{"compound": "Si(001)-(2×1):H surface (termination intact outside the sites involved)", "system": "band of the scissor of BH2 bonded to two Si (one mode per cell) at the reacting site after the step BH3(g) → BH2* + H* (at neighbouring atoms of two dimers in one row (bare Si and bare Si)), 2.4 nm² cell", "method": "r²SCAN+rVV10", "remark": "not checked against measurements; the product may have lower forms", "infrared intensity (per cell, field normal to the surface) [km/mol]": 7.0}
{"compound": "amorphous InGaZnO4 with 6.9 OH/nm²", "system": "band of the O-H stretch of OH bonded to Ga (one mode per cell) at the reacting site before the step O-SiH2(NEt2)* + H2O → O-SiH2(OH)* + HNEt2 (earlier: SiH2(NEt2)2 binds at O-H and loses NEt2 as HNEt2), 1.2 nm² cell", "method": "DFT-PBEsol", "remark": "not checked against measurements; one small patch, and a learned potential made the glass", "infrared intensity (per cell, field normal to the surface) [km/mol]": 2.8}
{"compound": "α-cristobalite SiO2(101) slab bearing 4.9 single silanols (≡Si-OH) per square nanometer of surface", "system": "band of the La-O stretch of OH bonded to La (one mode per cell) at the reacting site before the step La-O-H* + HfCl4 → La-O-HfCl3* + HCl (earlier: LaCp3 binds at O-H and loses Cp as CpH, then H2O replaces the grafted group's Cp with OH, releasing CpH (twice)), 1.6 nm² cell", "method": "DFT-PBEsol", "remark": "not checked against measurements; other bonds also changed, which the equation doesn't show; less sure, as it couples to atoms that were held; rough, from few k-points", "infrared intensity (per cell, summed over both in-plane directions) [km/mol]": 19}
{"compound": "clean Ru(0001)", "system": "band of the rock of CH3 bonded to C (mixed with the O-C stretch of CH bonded to two C and O; the 2nd highest in wavenumber of 4 such; one mode per cell) at the reacting site after the step AlMe2(OiPr) → AlMe(OiPr)* + Me*, 1.0 nm² cell", "method": "rev-vdW-DF2", "remark": "not checked against measurements; the product may have lower forms", "infrared intensity (per cell, field normal to the surface) [km/mol]": 8.6}
{"compound": "β-Si3N4(0001) with 6.0 NH2 and 6.0 NH per nm²", "system": "band of the bend of NH bonded to two Si (one mode per cell) at the reacting site after the step N-MoF5* + NH3 → N-MoF4(NH2)* + HF (earlier: MoF6 binds at N-H and loses F as HF; one surface proton had also moved), 1.5 nm² cell", "method": "rev-vdW-DF2", "remark": "not checked against measurements; the product may have lower forms", "infrared intensity (per cell, field normal to the surface) [km/mol]": 2.9}